Relaxed structures from a DFT study of these cases:
- an O vacancy with added H near the interface of amorphous Hf0.5Zr0.5O2 on amorphous SiO2
- an O vacancy near the interface of amorphous Hf0.5Zr0.5O2 on amorphous SiO2

They can include metastable forms and reference structures, such as a clean host or a free molecule. Learned potentials proposed many of the starting structures, and made any amorphous part.

A periodic cell (HHf20O149Si35Zr20, charge +3), relaxed in r2SCAN:
225
Lattice="11 0 0 0 11 0 0 0 24.4819" pbc="T T T"
Hf 8.083 7.345 0.102
Si 8.048 2.363 0.244
O 7.062 3.67 0.162
Zr 3.303 10.713 0.259
O 0.832 8.631 0.473
O 1.255 3.268 0.574
Hf 4.39 7.556 0.923
O 7.074 1.221 0.951
O 9.373 2.801 1.116
Zr 10.684 4.659 1.171
Hf 10.827 10.232 1.237
O 6.309 7.99 1.266
O 1.605 0.229 1.386
O 8.766 5.771 1.372
O 9.105 8.699 1.393
Zr 7.33 10.056 1.462
O 3.99 0.833 1.905
O 9.169 0.169 2
O 3.386 9.18 1.954
Zr 2.288 2.139 2.081
O 0.617 5.993 2.384
O 4.26 3.299 2.457
O 3.478 6.648 2.495
Hf 5.745 1.889 2.589
O 5.879 10.744 2.871
O 7.458 2.947 2.955
Hf 7.903 4.927 3.027
O 0.292 9.093 2.972
O 0.338 1.686 3.084
Hf 9.351 1.909 3.119
O 9.853 4.161 3.264
Hf 1.766 7.663 3.257
O 7.687 9.21 3.332
O 1.8 3.683 3.431
O 5.967 5.431 3.526
Zr 9.444 8.282 3.461
Zr 3.722 10.45 3.536
Zr 3.93 4.946 3.635
O 2.756 1.163 4.11
O 8.367 6.612 4.137
O 8.323 0.627 4.411
Zr 0.377 5.094 4.399
O 5.586 1.612 4.561
O 0.013 7.185 4.616
O 2.762 8.796 4.581
O 2.255 6.033 4.67
Zr 6.744 10.198 4.813
Hf 1.166 2.1 5.004
O 4.734 10.219 5.228
O 10.014 2.405 5.283
O 6.218 8.238 5.34
O 3.877 3.861 5.396
O 7.618 4.405 5.371
Zr 6.627 6.286 5.442
O 9.35 9.057 5.442
O 0.341 0.238 5.605
O 4.608 6.263 5.705
O 1.273 3.948 5.903
Hf 4.429 2.039 6.082
O 10.166 5.35 6.146
Zr 9.284 0.442 6.164
Hf 4.25 8.371 6.184
Zr 9.951 7.39 6.42
Zr 8.99 3.705 6.563
Hf 2.793 5.239 6.628
O 2.396 1.638 6.7
O 7.41 10.657 6.712
O 8.018 6.706 7.089
Zr 1.096 10.199 7.101
O 2.982 9.741 7.257
O 8.462 1.879 7.378
O 5.793 2.85 7.402
O 0.545 8.204 7.402
O 4.829 0.559 7.453
O 3.141 7.092 7.477
O 5.262 8.615 7.894
O 10.136 10.493 7.872
O 3.362 3.855 8.096
O 1.236 5.61 8.126
Zr 6.705 0.967 8.163
O 0.07 3.007 8.238
Zr 1.915 2.357 8.566
O 8.781 4.258 8.578
O 5.734 5.668 8.613
O 1.478 0.282 8.888
Hf 7.757 6.046 8.995
Hf 1.834 7.421 9.011
Hf 3.837 10.596 8.966
Hf 5.147 3.793 9.136
Zr 10.831 4.712 9.321
O 9.677 6.571 9.481
Hf 4.975 7.534 9.476
O 5.818 10.596 9.546
O 3.672 1.661 9.604
O 8.269 0.446 9.704
O 3.285 8.745 9.685
O 6.437 2.333 9.828
Zr 10.349 10.706 9.814
O 7.061 7.693 9.899
O 0.595 8.887 10.034
O 3.448 6.245 10.055
Hf 8.392 2.581 10.473
O 1.445 3.624 10.454
O 7.232 4.618 10.576
O 0.964 6.265 10.663
Zr 7.218 9.698 10.66
O 10.38 1.454 10.765
O 9.234 9.292 10.828
O 4.176 3.832 11.04
O 9.856 3.961 11.035
Zr 10.422 7.659 11.057
Hf 2.61 5.16 11.438
O 5.281 8.571 11.362
O 3.816 10.8 11.375
H 6.956 4.855 11.468
Hf 4.08 1.848 11.607
Hf 0.235 2.822 12.02
Si 4.229 9.485 12.205
O 8.048 2.216 12.345
O 7.232 10.74 12.273
O 2.276 1.995 12.463
O 5.54 1.7 12.888
Si 7.049 1.141 13.049
O 10.608 7.461 12.988
O 3 8.748 12.972
O 3.255 5.917 13.117
O 0.732 4.395 13.234
O 7.494 8.088 13.293
O 5.19 9.858 13.529
O 0.146 1.713 13.694
Si 1.694 1.377 13.922
Si 6.072 8.616 13.981
O 1.973 10.819 13.992
O 5.224 7.303 14.244
O 9.35 4.396 14.418
Si 4.163 6.062 14.426
Si 2.447 9.348 14.396
Si 10.979 7.566 14.549
O 7.433 0.791 14.588
O 4.924 4.645 14.643
Si 10.977 4.607 14.673
Si 8.188 7.84 14.778
O 1.187 8.522 14.89
O 2.582 2.136 15.002
O 0.233 6.125 15.17
O 7.753 6.372 15.213
O 9.643 8.268 15.198
O 7.135 9.136 15.347
Si 8.288 4.854 15.562
O 3.478 9.373 15.642
O 7.036 3.87 15.835
O 3.391 6.397 15.812
Si 7.592 10.822 15.835
O 0.425 3.681 15.9
Si 5.422 3.936 16.029
O 4.782 2.471 16.287
Si 3.244 2.001 16.477
O 9.058 10.888 16.468
O 9.17 4.979 16.885
O 6.511 0.127 16.951
O 3.035 0.509 17.016
O 0.196 1.345 17.055
Si 3.311 9.94 17.167
Si 0.733 2.887 17.267
O 4.887 4.826 17.279
Si 4.109 6.253 17.272
O 2.345 2.929 17.452
O 5.282 7.357 17.456
Si 9.894 0.61 17.681
O 2.26 9.055 18.012
O 4.615 9.812 18.065
Si 8.851 5.58 18.341
O 7.516 6.435 18.268
Si 6.09 10.328 18.293
O 3.039 6.523 18.441
O 9.042 1.772 18.461
O 7.002 9.004 18.536
O 0.043 3.435 18.631
Si 6.392 7.494 18.634
O 10.066 6.542 18.725
O 10.246 10.479 18.77
Si 2.522 7.906 19.148
Si 9.63 3.032 19.331
O 8.635 4.301 19.291
O 6.124 0.318 19.53
O 1.132 7.633 19.841
O 5.834 7.154 20.109
Si 10.623 7.207 20.072
O 3.553 8.362 20.331
Si 9.863 10.144 20.314
O 9.806 8.544 20.487
O 8.423 10.734 20.719
Si 7.018 0.504 20.844
O 9.73 2.697 20.922
O 7.203 2.086 21.018
O 10.505 6.095 21.248
Si 4.675 7.541 21.177
O 10.985 10.846 21.254
Si 8.395 2.789 21.845
O 3.96 6.231 21.801
O 6.217 10.93 22.117
O 7.909 4.277 22.237
O 5.39 8.445 22.344
Si 0.492 0.303 22.705
O 1.053 1.838 22.711
O 1.124 7.468 22.653
O 5.26 4.191 22.809
Si 10.755 6.548 22.779
O 2.654 4.076 22.901
Si 3.931 5.112 22.985
Si 6.105 9.684 23.11
O 1.79 10.25 23.059
O 8.565 1.97 23.245
Si 6.735 4.597 23.317
O 9.523 7.421 23.294
Si 2.012 2.782 23.631
Si 1.668 8.624 23.598
O 6.801 6.142 23.696
O 10.923 5.33 23.837
O 7.508 9.304 23.853
O 10.485 10.986 23.901
O 3.241 8.568 23.987
O 3.108 1.767 24.285
O 3.984 5.897 24.399
O 5.27 10.195 24.435

A periodic cell (HHf20O149Si35Zr20, charge +3), relaxed in r2SCAN:
225
Lattice="11 0 0 0 11 0 0 0 24.4819" pbc="T T T"
O 7.036 3.711 0.143
Hf 8.067 7.364 0.108
Si 8.001 2.394 0.24
Zr 3.292 10.757 0.228
O 0.796 8.682 0.46
O 1.235 3.275 0.559
Hf 4.383 7.616 0.892
O 7.033 1.264 0.969
O 9.335 2.824 1.104
Zr 10.673 4.661 1.158
Hf 10.809 10.299 1.225
O 1.598 0.271 1.311
O 6.306 8.006 1.265
O 8.756 5.831 1.418
O 9.089 8.751 1.37
Zr 7.301 10.088 1.455
O 3.998 0.866 1.875
O 3.35 9.216 1.936
O 9.125 0.19 1.995
Zr 2.277 2.143 2.062
O 0.67 5.976 2.322
O 4.254 3.346 2.45
O 3.498 6.704 2.469
Hf 5.725 1.937 2.638
O 0.288 9.159 2.942
O 5.865 10.796 2.901
O 0.293 1.665 3.041
O 7.433 3.012 2.97
Hf 9.328 1.937 3.099
Hf 7.925 4.981 3.085
Hf 1.756 7.71 3.207
O 9.86 4.182 3.25
O 7.648 9.22 3.314
O 1.765 3.643 3.435
Zr 9.439 8.335 3.408
Zr 3.717 10.475 3.522
Zr 3.983 5.018 3.598
O 5.993 5.509 3.558
O 2.646 1.105 3.991
O 8.396 6.676 4.221
Zr 0.438 5.104 4.343
O 8.276 0.672 4.409
O 0.035 7.214 4.5
O 5.499 1.684 4.618
O 2.292 6.045 4.628
O 2.753 8.804 4.557
Zr 6.723 10.207 4.811
Hf 1.181 2.097 4.981
O 10.042 2.395 5.246
O 4.718 10.218 5.223
O 3.941 3.936 5.349
O 7.632 4.441 5.398
O 6.225 8.264 5.38
O 9.378 9.137 5.369
Zr 6.638 6.324 5.511
O 0.358 0.261 5.689
O 4.616 6.311 5.72
O 1.316 3.951 5.904
O 10.207 5.367 6.011
Zr 9.285 0.454 6.129
Hf 4.21 8.392 6.15
Hf 4.524 2.222 6.24
Zr 9.908 7.383 6.288
Zr 9.061 3.718 6.525
O 2.505 1.697 6.627
Hf 2.83 5.242 6.6
O 7.399 10.68 6.71
O 8.069 6.764 7.106
Zr 0.976 10.121 7.165
O 2.896 9.758 7.307
O 8.515 1.893 7.387
O 3.064 7.125 7.395
O 0.46 8.109 7.376
O 4.886 0.602 7.469
O 5.989 2.878 7.564
O 5.17 8.672 7.888
O 9.969 10.403 7.869
O 3.512 3.826 8.013
Zr 6.771 0.927 8.177
O 1.27 5.589 8.152
O 0.117 3.03 8.278
O 9.063 4.493 8.392
Zr 1.964 2.368 8.471
O 5.771 5.785 8.538
O 1.2 0.385 8.805
Hf 3.935 10.524 8.938
Hf 7.794 6.009 9.007
Hf 1.871 7.466 8.986
Hf 5.319 3.883 9.232
Zr 10.914 4.756 9.324
Hf 5.046 7.554 9.478
O 5.904 10.459 9.497
O 3.486 1.483 9.572
O 3.316 8.72 9.732
O 8.214 0.53 9.751
O 9.613 6.493 9.841
Zr 10.306 10.831 9.757
O 7.112 7.711 9.883
O 0.603 8.967 9.896
O 3.537 6.226 10
O 7.202 4.341 10.123
O 6.11 2.107 10.156
O 1.419 3.671 10.487
Hf 8.16 2.52 10.662
O 1.052 6.36 10.664
Zr 7.247 9.66 10.733
O 10.23 1.601 10.783
O 9.288 9.401 10.886
O 4.157 3.811 10.973
Zr 10.498 7.766 11.074
O 9.731 3.995 11.243
Hf 2.666 5.173 11.386
O 5.35 8.526 11.405
O 3.936 10.759 11.364
Hf 4.262 1.81 11.48
H 9.41 4.661 11.866
Hf 0.345 2.725 12.043
Si 4.279 9.446 12.215
O 7.159 10.804 12.281
O 2.392 2 12.391
O 7.902 2.273 12.539
O 3.036 8.67 12.932
O 10.533 7.378 12.993
O 5.422 1.657 13.059
O 3.258 5.833 13.125
Si 6.933 1.123 13.181
O 0.637 4.316 13.251
O 7.501 8.097 13.338
O 0.305 1.545 13.633
O 5.189 9.802 13.583
Si 1.887 1.348 13.852
Si 6.059 8.554 14.033
O 2.278 10.821 13.965
O 5.221 7.231 14.254
O 9.32 4.423 14.437
Si 4.163 5.987 14.437
Si 2.505 9.292 14.358
Si 10.975 7.54 14.533
O 7.393 0.714 14.671
O 4.933 4.584 14.683
Si 10.953 4.588 14.707
Si 8.185 7.814 14.822
O 1.132 8.595 14.755
O 2.629 2.196 14.974
O 0.3 6.109 15.157
O 7.707 6.356 15.245
O 9.65 8.207 15.239
O 7.117 9.075 15.423
Si 8.262 4.852 15.599
O 3.465 9.213 15.657
O 3.373 6.333 15.812
O 0.387 3.637 15.916
O 7.037 3.85 15.912
Si 7.569 10.749 15.913
Si 5.417 3.896 16.082
O 4.797 2.425 16.349
Si 3.248 1.965 16.456
O 9.05 10.823 16.5
O 3.011 0.441 16.888
O 9.187 5.007 16.89
O 6.513 0.097 17.033
O 0.179 1.296 17.066
Si 3.281 9.883 17.137
Si 0.721 2.832 17.275
O 4.856 4.793 17.317
Si 4.075 6.218 17.283
O 2.333 2.856 17.451
O 5.248 7.323 17.472
Si 9.877 0.572 17.701
O 2.212 9.04 18.002
O 4.569 9.794 18.059
O 7.49 6.409 18.275
Si 6.038 10.292 18.349
Si 8.843 5.581 18.354
O 2.992 6.511 18.435
O 9.027 1.748 18.464
O 0.04 3.393 18.638
O 6.948 8.969 18.591
O 10.037 6.564 18.743
Si 6.356 7.452 18.654
O 10.216 10.448 18.796
Si 2.49 7.9 19.143
Si 9.619 3.008 19.332
O 8.635 4.286 19.279
O 6.034 0.272 19.594
O 1.109 7.642 19.86
O 5.799 7.1 20.125
Si 10.6 7.218 20.093
O 3.542 8.37 20.302
Si 9.819 10.143 20.34
O 9.781 8.545 20.531
O 8.367 10.721 20.725
Si 6.971 0.507 20.87
O 9.7 2.686 20.926
O 7.173 2.091 20.993
Si 4.645 7.55 21.174
O 10.485 6.096 21.257
O 10.934 10.879 21.255
Si 8.356 2.796 21.834
O 3.902 6.267 21.809
O 7.875 4.29 22.207
O 6.188 10.976 22.174
O 5.373 8.473 22.32
Si 0.462 0.341 22.695
O 1.035 1.871 22.688
O 1.101 7.484 22.66
O 5.233 4.233 22.791
Si 10.734 6.562 22.784
O 2.625 4.117 22.902
Si 3.902 5.147 22.989
O 1.754 10.281 23.034
Si 6.09 9.691 23.117
O 8.507 1.983 23.239
Si 6.712 4.629 23.295
O 9.509 7.439 23.302
Si 1.995 2.808 23.614
Si 1.634 8.662 23.587
O 6.797 6.174 23.668
O 10.89 5.332 23.827
O 7.498 9.319 23.845
O 10.451 0.043 23.891
O 3.211 8.612 23.961
O 3.111 1.799 24.241
O 3.978 5.937 24.398
O 5.261 10.159 24.465

A periodic cell (HHf20O149Si35Zr20, charge +2, net moment 1 μB), relaxed in r2SCAN:
225
Lattice="11 0 0 0 11 0 0 0 24.4819" pbc="T T T"
Hf 8.081 7.349 0.146
O 7.065 3.658 0.177
Si 8.056 2.349 0.254
Zr 3.299 10.699 0.268
O 0.83 8.605 0.511
O 1.236 3.27 0.579
O 7.077 1.201 0.931
Hf 4.381 7.56 0.929
O 9.372 2.785 1.132
Zr 10.664 4.654 1.192
O 8.759 5.735 1.344
O 6.299 8.013 1.285
Hf 10.808 10.194 1.282
O 1.578 0.209 1.396
O 9.093 8.679 1.455
Zr 7.347 10.055 1.5
O 3.988 0.823 1.898
O 3.444 9.213 1.927
O 9.162 0.165 2.039
Zr 2.268 2.119 2.083
O 4.226 3.283 2.398
O 0.587 5.98 2.415
O 3.424 6.675 2.481
Hf 5.723 1.885 2.581
O 7.443 2.91 2.94
O 5.909 10.772 2.887
Hf 7.854 4.898 2.991
O 0.273 9.073 3.036
O 0.31 1.708 3.101
Hf 9.339 1.915 3.158
O 9.824 4.157 3.27
Hf 1.718 7.621 3.319
O 1.804 3.688 3.417
O 5.914 5.419 3.441
O 7.693 9.22 3.393
Zr 3.721 10.455 3.535
Zr 3.881 4.932 3.557
Zr 9.442 8.271 3.606
O 2.684 1.128 4.048
O 8.303 6.593 4.067
Zr 0.342 5.066 4.442
O 8.346 0.63 4.476
O 5.518 1.654 4.557
O 2.777 8.789 4.573
O 2.24 6.029 4.673
O 10.979 7.121 4.695
Zr 6.76 10.215 4.855
Hf 1.167 2.105 5.014
O 4.759 10.206 5.196
O 9.978 2.457 5.337
O 3.924 3.932 5.333
O 7.561 4.375 5.261
Zr 6.616 6.292 5.396
O 6.259 8.264 5.441
O 0.318 0.267 5.607
O 9.334 8.952 5.581
O 4.6 6.326 5.678
O 1.314 3.952 5.892
Hf 4.482 2.173 6.145
Zr 9.303 0.485 6.243
O 10.138 5.265 6.22
Hf 4.266 8.403 6.181
O 2.457 1.679 6.644
Zr 8.842 3.731 6.582
Hf 2.857 5.27 6.613
Zr 9.936 7.285 6.648
O 7.43 10.697 6.755
O 7.916 6.527 7.045
Zr 1.113 10.149 7.038
O 3.007 9.803 7.136
O 0.695 8.173 7.32
O 4.861 0.616 7.412
O 5.943 2.903 7.4
O 8.527 1.888 7.517
O 3.283 7.088 7.591
O 5.17 8.863 7.941
O 10.172 10.432 7.866
O 3.478 3.81 7.988
O 1.337 5.557 8.07
Zr 6.694 0.978 8.185
O 0.112 2.956 8.222
Zr 1.983 2.34 8.538
O 5.712 5.743 8.624
O 8.774 4.235 8.653
O 1.566 0.246 8.813
O 9.869 6.708 8.819
Hf 3.838 10.559 8.89
Hf 1.779 7.386 9.026
Hf 7.764 6.073 9.069
Hf 5.247 3.84 9.159
Zr 10.834 4.699 9.182
Hf 4.895 7.554 9.384
O 3.726 1.655 9.573
O 3.185 8.776 9.648
O 5.792 10.744 9.625
O 8.302 0.349 9.683
O 6.971 7.812 9.707
Zr 10.394 10.541 9.808
O 6.572 2.42 9.853
O 0.525 8.786 9.988
O 3.381 6.292 10.123
Hf 8.563 2.386 10.314
O 1.498 3.571 10.407
O 0.848 6.147 10.594
Zr 7.18 9.679 10.622
O 10.502 1.319 10.716
O 9.184 9.191 10.787
O 9.897 3.83 10.947
O 4.202 3.841 11.003
Zr 10.261 7.49 11.008
O 8.637 6.148 11.067
O 5.216 8.566 11.301
Hf 2.589 5.117 11.427
O 3.754 10.8 11.393
H 8.79 5.301 11.517
Hf 4.147 1.825 11.557
Hf 0.293 2.744 11.948
O 8.183 2.11 12.223
Si 4.185 9.471 12.18
O 7.292 10.652 12.293
O 2.361 2.027 12.463
O 5.646 1.681 12.795
O 10.812 7.585 12.869
Si 7.149 1.103 12.972
O 2.989 8.718 12.993
O 3.211 5.858 13.134
O 0.685 4.359 13.164
O 7.448 8.045 13.25
O 5.171 9.839 13.491
O 0.212 1.671 13.65
Si 1.766 1.391 13.903
Si 6.045 8.594 13.941
O 2.09 10.845 14.016
O 5.189 7.291 14.236
O 9.322 4.415 14.393
Si 4.139 6.041 14.42
Si 2.479 9.349 14.418
O 7.493 0.811 14.546
Si 0.028 7.611 14.455
Si 10.958 4.614 14.606
O 4.913 4.635 14.665
Si 8.174 7.839 14.714
O 1.191 8.571 14.939
O 2.596 2.183 15.008
O 0.23 6.146 15.047
O 9.646 8.274 15.046
O 7.741 6.392 15.217
O 7.142 9.14 15.293
Si 8.278 4.877 15.553
O 3.505 9.358 15.676
O 3.376 6.39 15.813
Si 7.591 10.819 15.784
O 0.411 3.717 15.86
O 7.035 3.888 15.861
Si 5.42 3.947 16.053
O 4.774 2.488 16.341
Si 3.23 2.018 16.489
O 9.033 10.868 16.483
O 6.475 0.109 16.874
O 9.178 5.016 16.866
O 3.008 0.517 17.004
O 0.154 1.375 17.014
Si 0.698 2.913 17.229
Si 3.31 9.953 17.185
O 4.896 4.856 17.297
Si 4.1 6.272 17.27
O 2.308 2.94 17.449
O 5.257 7.395 17.455
Si 9.876 0.621 17.67
O 2.263 9.067 18.037
O 4.6 9.869 18.112
O 7.505 6.466 18.245
Si 8.835 5.601 18.324
Si 6.095 10.361 18.258
O 3.033 6.531 18.444
O 9.016 1.777 18.451
O 6.991 9.03 18.522
O 0.002 3.458 18.593
Si 6.38 7.52 18.623
O 10.052 6.548 18.738
O 10.275 10.515 18.773
Si 2.518 7.908 19.163
Si 9.597 3.049 19.309
O 8.594 4.313 19.257
O 6.191 0.385 19.465
O 1.127 7.621 19.849
O 5.832 7.168 20.1
Si 10.613 7.213 20.083
Si 9.88 10.163 20.312
O 3.547 8.353 20.352
O 9.807 8.563 20.474
O 8.444 10.763 20.703
Si 7.032 0.516 20.821
O 9.709 2.728 20.902
O 7.193 2.095 21.047
Si 4.678 7.531 21.188
O 10.479 6.107 21.261
O 10.986 10.847 21.278
O 3.969 6.212 21.802
Si 8.392 2.807 21.854
O 6.218 10.882 22.053
O 7.899 4.292 22.252
O 5.4 8.419 22.358
Si 0.471 0.287 22.745
O 1.021 1.827 22.739
O 1.096 7.474 22.666
O 5.259 4.185 22.833
Si 10.73 6.549 22.799
O 2.648 4.061 22.903
Si 3.924 5.1 22.999
Si 6.114 9.678 23.102
O 1.77 10.237 23.087
O 8.588 1.987 23.247
Si 6.731 4.6 23.346
O 9.5 7.426 23.31
Si 1.992 2.777 23.647
Si 1.652 8.612 23.627
O 6.786 6.141 23.74
O 10.911 5.329 23.847
O 7.505 9.311 23.87
O 10.462 10.947 23.933
O 3.23 8.549 23.986
O 3.084 1.76 24.295
O 3.966 5.888 24.409
O 5.25 10.22 24.386

A periodic cell (HHf20O149Si35Zr20, charge +2, net moment 1 μB), relaxed in r2SCAN:
225
Lattice="11 0 0 0 11 0 0 0 24.4819" pbc="T T T"
Hf 8.084 7.342 0.148
Si 8.05 2.351 0.246
O 7.06 3.657 0.159
Zr 3.297 10.708 0.26
O 0.822 8.614 0.494
O 1.239 3.267 0.578
O 7.075 1.206 0.938
Hf 4.383 7.572 0.927
O 9.371 2.788 1.12
Zr 10.67 4.655 1.195
O 6.306 8 1.289
Hf 10.814 10.205 1.274
O 1.586 0.215 1.379
O 8.761 5.741 1.361
O 9.097 8.683 1.451
Zr 7.347 10.054 1.5
O 3.991 0.83 1.89
O 3.422 9.208 1.929
O 9.164 0.167 2.028
Zr 2.273 2.122 2.084
O 4.242 3.291 2.414
O 0.61 5.976 2.409
O 3.443 6.674 2.482
Hf 5.732 1.889 2.586
O 7.447 2.929 2.941
O 5.896 10.768 2.88
Hf 7.869 4.914 3.023
O 0.289 9.079 3.02
O 0.32 1.694 3.09
Hf 9.35 1.92 3.143
O 9.839 4.161 3.27
Hf 1.734 7.628 3.308
O 1.802 3.679 3.425
O 7.699 9.235 3.393
O 5.934 5.438 3.469
Zr 3.719 10.454 3.532
Zr 3.915 4.944 3.573
Zr 9.451 8.287 3.586
O 2.69 1.126 4.038
O 8.326 6.614 4.099
Zr 0.368 5.065 4.441
O 8.341 0.642 4.455
O 5.548 1.647 4.566
O 2.786 8.784 4.573
O 2.261 6.032 4.677
O 10.994 7.127 4.676
Zr 6.744 10.235 4.847
Hf 1.183 2.102 5.016
O 4.742 10.225 5.208
O 10.014 2.442 5.304
O 3.941 3.927 5.343
O 7.587 4.402 5.286
Zr 6.641 6.316 5.436
O 6.244 8.276 5.403
O 0.353 0.26 5.636
O 9.388 8.998 5.553
O 4.623 6.322 5.697
O 1.336 3.953 5.897
Zr 9.313 0.444 6.206
Hf 4.518 2.173 6.158
O 10.158 5.277 6.215
Hf 4.264 8.407 6.181
O 2.489 1.688 6.649
Zr 8.888 3.702 6.563
Hf 2.876 5.27 6.619
Zr 9.959 7.304 6.604
O 7.438 10.668 6.738
O 7.958 6.644 7.068
Zr 1.101 10.149 7.093
O 3.003 9.798 7.179
O 0.701 8.159 7.32
O 4.887 0.619 7.43
O 8.528 1.865 7.439
O 5.965 2.917 7.408
O 3.297 7.09 7.588
O 5.207 8.826 7.924
O 10.142 10.432 7.883
O 3.512 3.819 8.017
O 1.371 5.562 8.08
Zr 6.738 0.973 8.189
O 0.125 2.962 8.186
Zr 1.989 2.341 8.527
O 8.782 4.245 8.595
O 5.798 5.719 8.639
O 1.514 0.279 8.841
O 9.905 6.689 8.852
Hf 3.872 10.565 8.908
Hf 1.81 7.406 9.029
Hf 7.878 6.119 9.091
Hf 5.255 3.855 9.165
Zr 10.868 4.685 9.17
Hf 4.949 7.546 9.384
O 3.699 1.638 9.572
O 5.82 10.687 9.599
O 8.287 0.425 9.715
O 3.232 8.767 9.667
O 6.473 2.343 9.848
O 7.029 7.806 9.76
Zr 10.369 10.642 9.82
O 0.518 8.826 9.94
O 3.44 6.281 10.109
Hf 8.446 2.575 10.437
O 1.495 3.598 10.388
O 7.207 4.629 10.563
O 0.898 6.193 10.595
O 10.404 1.435 10.731
Zr 7.216 9.714 10.655
O 9.22 9.266 10.831
O 9.91 3.967 10.945
Zr 10.267 7.52 10.947
O 4.195 3.837 11.004
O 5.255 8.556 11.308
Hf 2.601 5.142 11.414
O 3.79 10.799 11.364
H 7.012 4.878 11.474
Hf 4.133 1.833 11.552
Hf 0.278 2.812 11.938
Si 4.2 9.463 12.152
O 8.101 2.209 12.319
O 7.273 10.714 12.31
O 2.335 2.031 12.429
O 5.587 1.699 12.849
O 10.596 7.431 12.879
O 2.982 8.715 12.931
Si 7.096 1.142 13.028
O 3.219 5.869 13.128
O 0.701 4.375 13.193
O 7.435 8.048 13.251
O 5.156 9.839 13.486
O 0.187 1.691 13.618
Si 1.736 1.391 13.865
Si 6.031 8.599 13.946
O 2.058 10.841 13.954
O 5.18 7.294 14.245
Si 2.436 9.339 14.344
O 9.323 4.396 14.406
Si 4.134 6.04 14.425
Si 10.956 7.564 14.433
O 7.452 0.821 14.589
Si 10.955 4.609 14.628
O 4.92 4.637 14.655
Si 8.156 7.827 14.721
O 1.133 8.556 14.797
O 2.574 2.164 14.979
O 0.22 6.136 15.093
O 9.619 8.261 15.093
O 7.722 6.372 15.203
O 7.12 9.137 15.299
Si 8.272 4.862 15.555
O 3.435 9.325 15.623
O 3.366 6.369 15.818
Si 7.584 10.812 15.808
O 0.406 3.698 15.872
O 7.029 3.872 15.859
Si 5.412 3.928 16.04
O 4.765 2.463 16.297
Si 3.221 1.994 16.453
O 9.041 10.851 16.471
O 6.501 0.115 16.925
O 9.169 5.008 16.868
O 3 0.49 16.961
O 0.159 1.35 17.016
Si 3.283 9.923 17.135
Si 0.703 2.887 17.232
O 4.873 4.816 17.292
Si 4.089 6.239 17.275
O 2.315 2.91 17.434
O 5.257 7.349 17.459
Si 9.876 0.601 17.666
O 2.247 9.045 18.011
O 4.592 9.823 18.031
Si 8.841 5.588 18.331
O 7.508 6.447 18.26
Si 6.069 10.33 18.27
O 9.016 1.762 18.441
O 3.021 6.513 18.446
O 6.971 9.004 18.533
O 0.013 3.429 18.6
Si 6.372 7.49 18.631
O 10.058 6.535 18.74
O 10.264 10.496 18.772
Si 2.513 7.9 19.151
Si 9.601 3.026 19.307
O 8.607 4.296 19.259
O 6.106 0.322 19.509
O 1.125 7.627 19.851
O 5.823 7.14 20.108
Si 10.613 7.206 20.085
O 3.552 8.357 20.327
Si 9.86 10.151 20.311
O 9.8 8.551 20.478
O 8.41 10.736 20.681
Si 7.003 0.497 20.827
O 9.703 2.7 20.899
O 7.184 2.078 21.018
Si 4.669 7.533 21.183
O 10.483 6.101 21.264
O 10.956 10.85 21.277
Si 8.377 2.788 21.839
O 3.946 6.226 21.804
O 6.22 10.901 22.098
O 7.887 4.276 22.229
O 5.395 8.429 22.346
Si 0.463 0.294 22.736
O 1.02 1.833 22.73
O 1.1 7.472 22.661
O 5.252 4.197 22.82
Si 10.734 6.549 22.8
O 2.643 4.07 22.906
Si 3.917 5.111 22.998
Si 6.112 9.672 23.115
O 1.763 10.242 23.071
O 8.567 1.973 23.237
Si 6.729 4.599 23.328
O 9.505 7.426 23.313
Si 1.991 2.78 23.641
Si 1.65 8.619 23.615
O 6.801 6.14 23.72
O 10.913 5.33 23.85
O 7.508 9.301 23.872
O 10.46 10.962 23.93
O 3.227 8.56 23.979
O 3.091 1.762 24.278
O 3.972 5.9 24.406
O 5.254 10.19 24.414
